First-principles data

At the r2SCAN+U level, Cu2Pd3O5 (P42/m, tetragonal) (temperature: 300) shows a four-phonon contribution to the total scattering rate of heat-carrying phonons at 300 K (BTE, r2SCAN+U) of 7.8 %, a thermal-conductivity-weighted median phonon mean free path Λ_50 at 300 K (Boltzmann transport, r2SCAN with Hubbard U) of 148.7 nm and a Δκ_lat/κ_lat on full isotopic enrichment of every element (r2SCAN+U, 300 K) of 5.9 %.
At the r2SCAN+U level, NiPtO3 (R-3, rhombohedral) (temperature: 300) shows a four-phonon contribution to the total scattering rate of heat-carrying phonons at 300 K (BTE, r2SCAN+U) of 4.5 % and a thermal-conductivity-weighted median phonon mean free path Λ_50 at 300 K (Boltzmann transport, r2SCAN with Hubbard U) of 129.3 nm.
According to r2SCAN+U, CuRhO2 (P63/mmc, hexagonal) has a four-phonon contribution to the total scattering rate of heat-carrying phonons at 300 K (BTE, r2SCAN+U) of 12.2 %.
According to r2SCAN+U, Ni2Ga2Ge2O9 (P-3c1, trigonal) (temperature: 300) has a four-phonon contribution to the total scattering rate of heat-carrying phonons at 300 K (BTE, r2SCAN+U) of 5.5 % and a thermal-conductivity-weighted median phonon mean free path Λ_50 at 300 K (Boltzmann transport, r2SCAN with Hubbard U) of 67.7 nm.